Calculated properties

Task: estimate the DFT-HSE06 result for Mg17RuMo6O36 (P1).
Answer: theoretical energy gap including spin-orbit interaction 1.60 eV, crystal density 4.42 g/cm³ and decomposition energy ΔE_d (compound minus competing phases) 78 meV atom⁻¹

Task: estimate the DFT-HSE06 result for Bi12AuTa3O28 (bismuth gold tantalum oxide) (P1, #1).
Answer: theoretical energy gap including spin-orbit interaction 2.16 eV, crystal density 9.22 g/cm³ and decomposition energy ΔE_d (compound minus competing phases) 27 meV atom⁻¹

Q: What does HSEsol give for Ba16AgAl6NbSb8S40 (Cm)?
A: The theoretical energy gap including spin-orbit interaction is 1.69 eV, the crystal density is 4.20 g/cm³ and the decomposition energy ΔE_d (compound minus competing phases) is 25 meV atom⁻¹.

Q: What does r2SCANh give for Zn4Be12PoSe15 (R3m, #160)?
A: The theoretical energy gap including spin-orbit interaction is 2.74 eV, the crystal density is 4.83 g/cm³ and the decomposition energy ΔE_d (compound minus competing phases) is 56 meV atom⁻¹.

Task: estimate the DFT-HSE06 result for NaLiMg4Al10Te20 (I-4, #82).
Answer: theoretical energy gap including spin-orbit interaction 2.66 eV

Q: What does DFT-HSE06 give for ZnSc4In2SnS12 (P21, #4)?
A: The theoretical energy gap including spin-orbit interaction is 2.83 eV.

Task: estimate the DFT-HSE06 result for Lu15CuTi16O56 (lutetium copper titanium oxide) (C2/m, #12).
Answer: theoretical energy gap including spin-orbit interaction 1.90 eV

Q: What does DFT-HSE06 give for Cs4Ta3VN8 (cesium tantalum vanadium nitride) (P-4, #81)?
A: The theoretical energy gap including spin-orbit interaction is 2.39 eV.